First-principles data

GGA-PBEsol run on t-zirconia (100) surface, 7.2 Å thick finished: mean nearest-neighbour (NN) spacing = 2.007 Å, height difference between the highest and lowest nuclei in the film = 5.667 Å, min. internuclear distance = 1.989 Å
GGA-PBE run on PtPdCu2 (010) surface in #12, 8.2 Å thick finished: mean nearest-neighbour (NN) spacing = 2.597 Å, height difference between the highest and lowest nuclei in the film = 6.829 Å, min. internuclear distance = 2.555 Å
r²SCAN run on MnCoB in #69 finished: electronic density of states near the Fermi level (within about 0.4 eV) = 0.635 states/eV per atom, degree of spin polarisation around EF = -22.80 %, max. atomic spin moment ms = 1.608 μ_B
EAM (force field) run on W4Ag in #139 finished: mean atomic volume = 16 A^3/atom
GGA-PBEsol run on Ti2HfCN2 in #139, Se_C center, substitution level 1/5 finished: substitution energy = 3.4 eV
LDA run on In2GaAl2As5 in Cm (remark: doubtful: it includes the strain energy of another functional's geometry) finished: formation energy = -0.3 eV per atom
r²SCAN run on Hf3TaNb2N6 in P3m1, S substituting for N (site 1 of 6), 16.7% S finished: electronic density of states near the Fermi level (within about 0.4 eV) = 0.313 states/eV per atom
GGA-PBEsol run on GaAlAsSb in #25, Cd_Ga center, substitution level 1/8 (remark: doubtful: it includes the strain energy of another functional's geometry) finished: substitution energy = 0.7 eV